DFT (PBEsol) gives Co1 Fe1 in C2/m ((001) in-plane biaxial strain of -1.5%) (remark: doubtful) a net magnetic moment μ of 0.00 μB per atom. In the lab, unstrained Co1 Fe1 (Pm-3m) shows a saturation moment per atom of 2.42 μB (ordered alloy).
HSE06+BSE predicts that Ba1 Ca5 O6 in C2/m (lattice fixed to that of BaSr5O6) has a n(589 nm) with excitonic effects of 2.036.
DFT (r2SCAN) gives B1 Cu2 In1 S4 in I-4 an average electron effective mass of 0.23 m₀.
HSE06+BSE gives C2H6Zn in P2_1/c (under an applied pressure of 3 GPa) an Eb (lowest direct exciton) of 0.976 eV, an energy of the lowest optically active exciton of 4.975 eV and a n(589 nm) with excitonic effects of 2.007.
DFT (PBEsol) predicts that Hf1 Si1 Ti1 in P4/nmm has a density of electronic states g(E) within roughly 0.2 eV on either side of the Fermi level of 0.798 states/eV per atom.
DFT (LDA) gives Pt3 V2 in Immm (under an applied pressure of 6 GPa) a theoretical energy gap of 0.00 eV.
rigid-ion Morse (force field) predicts that Ba1 O2 Sr1 in P-6m2 (uniaxial [11-20] strain of -2%) has a mean atomic volume of 18.8 Å^3/atom.
PET-OMat-S (machine-learned potential) predicts that C1 Si13 in I-4m2 (remark: without LO-TO splitting) has a top zone-centre optical mode of 569 cm⁻¹.